NaNbO3 [R3c] by r2SCAN → formation energy -2.74 eV per atom; vs observed: NaNbO3 (rhombic, Pbcm): formation enthalpy = -1325 kJ/mol, or -2.747 eV/atom (298 K)
Nb2Mn [I4/mmm] by r2SCAN → formation energy 0.06 eV per atom
ZrCo2Si2 [I4/mmm] by r2SCAN → formation energy -0.74 eV per atom
rhombohedral nickel carbide by r2SCAN → formation energy 0.08 eV per atom; vs observed: Ni3C (hexagonal, R-3c): formation enthalpy = 36 kJ/mol (298 K)
LaGdO2 [I41/amd] by r2SCAN → formation energy -2.98 eV per atom
ZnV2O6 [Pbcn] by r2SCAN+U → formation energy -2.20 eV per atom
cobalt trifluoride (CoF3) [C2/c] by r2SCAN+U → formation energy -2.13 eV per atom; vs observed: CoF3 (R-3c): formation enthalpy = -790 kJ/mol (298 K)
BaCdS2 [Pmc21] by r2SCAN+rVV10 → formation energy -1.60 eV per atom
hexagonal lanthanum oxide by SCAN → formation energy -3.73 eV per atom; vs observed: formation enthalpy = -1794.1 kJ/mol (298 K)
Ga2Ge2O7 [P21/c] by r2SCAN → formation energy -1.86 eV per atom
L10 PtCd by r2SCAN+rVV10 → formation energy -0.41 eV per atom
Fe2Co3Al [P-3m1] by r2SCAN → formation energy -0.34 eV per atom